Simulation summary

According to r2SCAN, CaPb3 in Pm-3m (remark: doubtful: it includes the strain energy of another functional's geometry) has an enthalpy of mixing ΔH_mix with respect to pure Fm-3m calcium and Fm-3m lead of -399.1 meV atom⁻¹.